formula, symmetry, system, theory, remark, result
3C-silicon carbide, F-43m, "native Si interstitial, 3C polytype, charge +2, spin 1, about C3v symmetry, nucleus: C with 4 Si at 1.87 to 1.91 Å, 4.73 Å from the atom with the most spin, mean of 3 alike", r2SCAN on HSE06 geometries, the ground state is unsure; the cell is far too small for this state; in a test radical the isotropic part was over 25% off the all-electron value, carbon-13 contact hyperfine coupling 9.88 MHz; dipolar ¹³C hyperfine coupling constant T (A∥ = a_iso + 2T) 0.02 MHz
cubic carbon, Fd-3m, "pair made of Mg at a substitutional site and a C vacancy, charge -2, spin 1, about D3d symmetry, nucleus: C with 4 C at 1.53 to 1.55 Å, 2.43 Å from the atom with the most spin, mean of 6 alike", PBEsol on HSE06 geometries, -, carbon-13 contact hyperfine coupling 6.29 MHz; dipolar ¹³C hyperfine coupling constant T (A∥ = a_iso + 2T) 1.05 MHz; spin density integrated over the atom's Voronoi cell 0.015 electrons